crystal	case	functional	remark	total spin-up minus spin-down population of the As atoms [electrons]	total spin-up minus spin-down population of the Ge atoms [electrons]	total spin-up minus spin-down population of the O atoms [electrons]
tetragonal GeO2	complex of an arsenic-on-germanium substitution and an arsenic-on-germanium substitution (As_Ge–As_Ge), q = +1, S = 1/2, approximately C_2v symmetry	HSE	this charge is never the stable one	0.30	0.07	0.62